DFT results

fluorine-terminated silicon (110) with one Si-F bond per top-layer atom, etch step (*Si)(*SiF)2SiF + H2O(g) + H2O(g) → (*Si)(*SiF)2Si(OH) + HF(g) + H2O(g) (H2O replacing F, with a second H2O as the proton's relay), computational cell spanning 1.25 nm² in the surface plane
functional: rev-vdW-DF2//r²SCAN+rVV10
remark: r2SCAN+rVV10 missed its lab check on barriers; a higher saddle may lie on the way
energy barrier from the adsorbed reactants to the transition state: 0.83 eV
transition-state energy relative to the separated reactants: -0.20 eV
reverse activation barrier with respect to the adsorbed final state: 0.09 eV
overall activation barrier including desorption (largest uphill energy difference from any state to a later one): 1.21 eV

amorphous SiO2 with 4.1 OH per nm², etch step (*O)3Si(OH) + HF(g) + H2O(g) → (*O)3SiF + H2O(g) + H2O(g) (HF replacing OH, with H2O as the proton's relay), at a site where one Si atom starts bonded to O at 1.59, O at 1.61, O at 1.64, O at 1.65 Å, 1.45 nm² cell
functional: rev-vdW-DF2//r²SCAN+rVV10
remark: r2SCAN+rVV10 missed its lab check on barriers; one patch of a glass that a learned potential made; one site of one small amorphous model; the surface is metastable, as it has a lower form
intrinsic activation energy (relative to the adsorbed reactant): 1.22 eV
transition-state energy relative to the separated reactants: -0.10 eV
reverse activation barrier relative to an intermediate: 0.89 eV